Calculated properties

hybrid DFT (HSE06) run on 4H-silicon carbide (P63mc), phosphorus interstitial (P_i), 4H polytype, charge state +1 (remark: from a small supercell, whose images affect the defect strongly) finished: shortest P–C interatomic distance = 1.75 Å, k_stretch(P–C) for the nearest C = 19.3 eV/Å², d(P–C) for the 2nd closest C atom = 1.81 Å, radial P–C force constant k_r (2nd closest neighbouring C atom) = 14.3 eV/Å², shortest P–Si interatomic distance = 2.01 Å, k_stretch(P–Si) for the nearest Si = 27.5 eV/Å²